1. monoclinic Se₄TeZr (C2/m, no. 12), -3% biaxial strain in the (100) plane: evGW0@r2SCAN computed Eg 0.87 eV
2. trigonal AlInN₃Sc (P3m1, no. 156), +2.4% uniaxial strain along [0001], other dimensions held: HSE06 computed Eg 1.85 eV